Computed values

Within PET-OMat-S (machine-learned potential), MgGeO₂ (#38) (at 10 GPa) is found to have an atomic volume of 11 Å³ per atom.